First-principles data

Compound & Symmetry & Theory & ΔHf [eV per atom] \\
\hline
orthorhombic TiSnTe4 & Imma & PET-OMAD-S (machine-learned potential) & -0.38 \\